formula & space group & functional & remark & E_form [eV per atom] \\
\hline
SbTaCl₈ & P2 & r2SCAN+rVV10 & doubtful: it includes the strain energy of another functional's geometry & -1.38 \\
Fe6PtCo & P4/mmm & PET-OMat-S (machine-learned potential) & - & -0.06 \\
Ga6AlN7 & C2/m & GGA-PBE & - & -0.13 \\
In₃GaTe₂Se₂ & P3m1 & DFT-LDA & doubtful: it includes the strain energy of another functional's geometry & -0.36 \\
CuFePt₃Ni₃ & P4̄m2 & RPBE & doubtful: it includes the strain energy of another functional's geometry & -0.16 \\
Pt₂PdCoSi₄ & Pm & GGA-PBE & - & -0.57 \\
In₃Ag₅Se₄ & Cm & revPBE & doubtful: it includes the strain energy of another functional's geometry & -0.03 \\
HfZr₂MoN₄ & Pmm2 & SevenNet-l3i5 (machine-learned potential) & - & -1.34 \\
ScYN₂ & P3m1 & PET-MAD-S 1.6 (machine-learned potential) & - & -1.92 \\
ScCu₂InO₄ & C2/m & SevenNet-l3i5+D3(BJ) (machine-learned potential) & - & -1.75 \\
Ru₂NiSi₆ & Immm & optB88-vdW & - & -0.25 \\
HfSiC₂ & R3m & optB88-vdW & doubtful: it includes the strain energy of another functional's geometry & -0.18 \\
HfTiCN & P3m1 & GGA-PBE & - & -1.14 \\
Sn₂ZrTiO₆ & I4mm & MS2 & doubtful: it includes the strain energy of another functional's geometry & -2.49 \\
Cd₃SSeTe & Imm2 & TPSS & doubtful: it includes the strain energy of another functional's geometry & -0.52 \\
Ti8Si5Ge3 & Pm & SCAN & doubtful: it includes the strain energy of another functional's geometry & -0.53 \\